am-InGaZnO4, O atom (neighbours In at 2.08 Å (which has 5 O), In at 2.08 Å (5 O), In at 2.18 Å (5 O); 2.66 Å from the defect) at an O vacancy (charge +1; the missing O was bonded to 2 In and 2 Zn; nearest metals Zn at 1.9 Å, In at 2.1 Å, In at 2.4 Å, Ga at 3.0 Å and Zn at 3.4 Å); DFT-r2SCAN (remark: a learned potential made the glass; it may ionize in a larger cell; this form is never the stable one in HSE06); s contribution to the local spin moment in the PAW sphere 0.005 electrons; p contribution to the atom's net spin in its projector augmented-wave (PAW) sphere 0.038 electrons